Calculated properties

Formula  Symmetry  Functional  Formation energy [eV per atom]
PbNiLa  P-6m2, #187  DFT-r2SCAN  -0.5
Te7O12F4  P1, #1  DFT-r2SCAN  -1.3
NaNbTeS  P21/m  DFT-r2SCAN  -1.0
BeRbF3  Cmc21, #36  DFT-r2SCAN  -3.4
AlReSi  Cmcm, #63  DFT-r2SCAN  -0.5
Mg2Rh  I4/mmm  r²SCAN+rVV10  -0.4
Nb2PbO6  P-31m, #162  r²SCAN+rVV10  -2.6
PdTl2Br2Cl2  Cmmm, #65  r²SCAN+rVV10  -0.9